ScSbO3 [No. 160]
functional: r²SCAN
electron density of states mass: 1.3 m_e
effective density of conduction states at 300 K: 3.7e+19 per cm³
distance to the next conduction band: 1.23 eV
hole mass: 2.3 m_e
hole density of states mass: 11 m_e
effective density of valence states at 300 K: 9.5e+20 per cm³

sternbergite (AgFe2S3) [No. 64]
functional: r²SCAN
electron density of states mass: 1.4 m_e
effective density of conduction states at 300 K: 4.2e+19 per cm³
distance to the next conduction band of its spin: 0.03 eV
hole mass: 4.0 m_e
hole density of states mass: 3.5 m_e
effective density of valence states at 300 K: 1.7e+20 per cm³

Ag2BeSnS4 [No. 82]
functional: r²SCAN
electron density of states mass: 0.22 m_e
effective density of conduction states at 300 K: 2.6e+18 per cm³
distance to the next conduction band: 1.51 eV
hole mass: 1.3 m_e
hole density of states mass: 2.5 m_e
effective density of valence states at 300 K: 9.8e+19 per cm³

pyrite-type ZnSe2
functional: r²SCAN
electron density of states mass: 1.9 m_e
effective density of conduction states at 300 K: 6.5e+19 per cm³
distance to the next conduction band: 0.35 eV
hole mass: 0.44 m_e
hole density of states mass: 1.6 m_e
effective density of valence states at 300 K: 5.1e+19 per cm³